Simulation summary

Compound & Case & Theory & Remark & Transition-state interatomic distance of the In–Ge bond made in the reaction [Å] & Transition-state interatomic distance of the Cl–Ge bond made in the reaction [Å] & R(In-Cl) in the transition-state geometry, bond broken [Å] & Lower bound on the size of the imaginary frequency along the reaction coordinate at the TS [cm^-1] \\
\hline
clean Ge(001)-2×1 & reaction InCl3(g) → InCl2* + Cl* (dissociative adsorption; the two halves go to neighbouring atoms of two dimers in one row) at whichever two nearby dimer atoms give the lowest path (bare Ge and bare Ge), 2.56 nm² cell & r2SCAN+rVV10 & the saddle may be that of another motion & 2.61 & 2.22 & 4.24 & 17 \\